| compound | symmetry | functional | states at the Fermi level [per eV per atom] |
|---|---|---|---|
| Zr3CrAl3Ge2 | P-62m, #189 | r²SCAN | 0.60 |
| Ti4Nb3Al9 | P4/mmm, #123 | r²SCAN | 0.60 |
| Mg2VCo5B2 | P4/mbm, #127 | r²SCAN | 0.25 |
| Zn3Ga | I4/mmm, #139 | r²SCAN | 0.28 |
| BaCu2Se3 | P2_1/m, #11 | r²SCAN | 0.25 |
| Li2Pd | P6/mmm | r²SCAN | 0.23 |
| ScRhGe | P-62m, #189 | r²SCAN | 0.34 |
| BaSr5Au3 | P2/m, #10 | r²SCAN | 0.57 |